hydroxylated α-Al2O3(1-102), with 4.1 terminal OH and 4.1 bridging OH per nm², after replacing 8.2 OH per nm² by Cl, 1.22 nm² cell by r²SCAN+rVV10 (remark: a rebuilt layer, which a real surface needn't reach; from a provisional projection; the starting surface has a lower form) => mean Cl-Al ICOHP for added Cl bonded to 2 Al -4.51 eV, mean chlorine–aluminum bond order (ICOBI) for added chlorine bound to 2 Al 0.51